Simulation summary

With optB88-vdW//r²SCAN+rVV10, we obtain for the reaction [CHO2]* + HfCl4 → Cl* + [CHO2]HfCl3* at a full inhibitor layer of HCOOH (bound by HCOOH + OH* → CHO2* + H2O; 6.7 per nm²) on amorphous HfO2 with 6.7 OH per nm² (1.19 nm² cell) (remark: not checked against measurements; in the adsorbed product the ligand only bridges to the surface; one patch of a glass that a learned potential made) a ΔE_rxn (separated reactants → adsorbed products) of -1.14 eV.